DFT results

compound & symmetry & case & functional & result & experiment \\
\hline
GeSb2Te4 & R3m & under uniaxial strain of -1.5% in the [1-100] direction & rev-vdW-DF2 & unit-cell parameter a 4.235 angstrom; lattice constant c 41.48 angstrom; density ρ 6.327 g/cm^3; average nearest-neighbor distance 2.977 angstrom; shortest center-to-vertex distance in the Te coordination polyhedron 2.830 angstrom; longest Te bond length in the first coordination shell 3.247 angstrom & unstrained GeSb2Te4 (stable, layered, R-3m): density = 6.467 g/cm³ (calculated from lattice parameters) \\
La2MnAlO6 & P4/mmm & - & PBEsol & unit-cell parameter a 3.819 angstrom; lattice constant c 7.578 angstrom; density ρ 6.848 g/cm^3; average nearest-neighbor distance 2.050 angstrom; shortest center-to-vertex distance in the Al coordination polyhedron 1.859 angstrom; longest Al bond length in the first coordination shell 1.909 angstrom & - \\
SrCaPbTiO6 & I-4 & - & PBEsol & unit-cell parameter a 5.590 angstrom; lattice constant c 8.166 angstrom; density ρ 6.232 g/cm^3; average nearest-neighbor distance 2.078 angstrom; shortest center-to-vertex distance in the Ti coordination polyhedron 1.945 angstrom; longest Ti bond length in the first coordination shell 1.953 angstrom & - \\
TaNbO5 & Pm & - & LDA & unit-cell parameter a 3.817 angstrom; length of lattice vector b 3.837 angstrom; lattice constant c 6.743 angstrom; density ρ 6.197 g/cm^3; average nearest-neighbor distance 1.914 angstrom; β (conventional cell) 106.2 deg & - \\